First-principles data

According to optB88-vdW//r²SCAN+rVV10, H2 adsorbed on TiN(111), with a full layer of O in the places of the next N, and H on one O in three, carrying the product of O-H* + Mo(NMe2)4 → O-Mo(NMe2)3* + HNMe2 (lateral cell area: 0.93 nm²) (remark: not checked against measurements; the precursor's own reaction is doubtful) has a molecular E_ads, negative for exothermic adsorption of -0.16 eV. At the rev-vdW-DF2//r²SCAN+rVV10 level, H2 adsorbed on a-SiO₂/O-Co(C₅H₅)* with 4.1 OH nm⁻², formed via O-H* + CoCp2 → O-Co(C₅H₅)* + CpH (lateral cell area: 1.45 nm²) (remark: not checked against measurements; one patch of a glass that a learned potential made; the precursor's own reaction is doubtful; the slab has a lower form) shows a molecular E_ads, negative for exothermic adsorption of -0.88 eV. At the rev-vdW-DF2//r²SCAN+rVV10 level, MoO2Cl2 adsorbed on a full inhibitor layer of aniline (bound by aniline → C6H6N* + ½ H2; 3.5 per nm²) on W(110) with a (2×1) overlayer of 0.5 ML O in threefold hollow sites (lateral cell area: 1.70 nm²) (remark: not checked against measurements) shows a molecular E_ads, negative for exothermic adsorption of -0.33 eV. At the rev-vdW-DF2//r²SCAN+rVV10 level, tris(acetylacetonato)ruthenium adsorbed on a full inhibitor layer of aniline (bound by aniline → C6H6N* + ½ H2; 1.9 per nm²), less one molecule per cell, on bare Ru(0001) (1.57 nm² cell) (remark: not checked against measurements) shows a molecular E_ads, negative for exothermic adsorption of -2.55 eV. At the r²SCAN+rVV10 level, dimethylbis(methylcyclopentadienyl)hafnium adsorbed on Cu (111), bare (lateral cell area: 1.48 nm²) shows a molecular E_ads, negative for exothermic adsorption of -1.14 eV. According to ωB97M-V//r²SCAN+rVV10, H2 adsorbed on O-MoO₂Br*-bearing amorphous WO₃ surface (4.1 OH per nm², representing native WOx) formed by O-H* + MoO₂Br₂ → O-MoO₂Br* + HBr (lateral cell area: 1.46 nm²) (remark: not checked against measurements; one patch of a glass that a learned potential made) has a molecular E_ads, negative for exothermic adsorption of -0.12 eV. According to ωB97M-V//r²SCAN+rVV10, H2O adsorbed on a full inhibitor layer of HCOOH (bound by HCOOH + OH* → CHO2* + H2O; 6.7 per nm²) on amorphous HfO₂ surface with an OH density of 6.7 nm⁻² (lateral cell area: 1.19 nm²) (remark: r2SCAN+rVV10 missed its lab check on layers' densities and losses; one patch of a glass that a learned potential made) has a molecular E_ads, negative for exothermic adsorption of -0.73 eV. According to r²SCAN+rVV10, H2 adsorbed on disordered RuO2 layer on Ru(0001), with 3.8 OH per nm² (a model of ruthenium's native oxide), carrying the product of O-H* + MoOF4 → O-MoOF3* + HF (lateral cell area: 1.57 nm²) (remark: not checked against measurements; one patch of a glass that a learned potential made) has a molecular E_ads, negative for exothermic adsorption of -0.11 eV. According to ωB97M-V//r²SCAN+rVV10, bis(acetylacetonato)dicarbonylruthenium adsorbed on H/Si(100)-(2×1) at one H per dimer atom (lateral cell area: 2.36 nm²) (remark: not checked against measurements) has a molecular E_ads, negative for exothermic adsorption of -0.69 eV. According to optB88-vdW//r²SCAN+rVV10, MoCl5 adsorbed on a full inhibitor layer of butylphosphonic acid (bound by BuPO3H2 → PC4H10O3* + ½ H2; 4.8 per nm²) on bare Pt(111) (1.67 nm² cell) (remark: not checked against measurements) has a molecular E_ads, negative for exothermic adsorption of -1.06 eV. According to rev-vdW-DF2//r²SCAN+rVV10, HfCl4 adsorbed on a full inhibitor layer of phenol (bound by phenol → C6H5O* + H*; 1.7 per nm²) on a-Si₃N₄ surface bearing 4.3 NH₂ groups and 4.3 NH groups per nm² (lateral cell area: 1.16 nm²) (remark: not checked against measurements; one patch of a glass that a learned potential made; the slab has a lower form) has a molecular E_ads, negative for exothermic adsorption of -1.70 eV. At the rev-vdW-DF2//r²SCAN+rVV10 level, MoF6 adsorbed on a full inhibitor layer of bis(dimethylamino)dimethylsilane (bound by SiMe2(NMe2)2 → SiC6H17N2* + ½ H2; 2.0 per nm²), less one molecule per cell, on bare Mo(110) (1.54 nm² cell) (remark: not checked against measurements) shows a molecular E_ads, negative for exothermic adsorption of -4.27 eV. According to ωB97M-V//r²SCAN+rVV10, diethylzinc adsorbed on a full inhibitor layer of (dimethylamino)trimethylsilane (bound by SiMe3(NMe2) + H* → SiC3H9* + C2H7N; 2.7 per nm²) on amorphous Al2O3 with 7.2 OH per nm² (1.11 nm² cell) (remark: not checked against measurements; one patch of a glass that a learned potential made; the slab has a lower form) has a molecular E_ads, negative for exothermic adsorption of -0.81 eV.